compound	space group	method	remark	energy of mixing from NbWO4 and NbRuO4 in the P21/c structure [meV/atom]
triclinic niobium ruthenium tungsten oxide Nb2RuWO8	P-1	MACE-MPA-0 (machine-learned potential)	doubtful: the cell and its end members may not have kept one structure	-5.948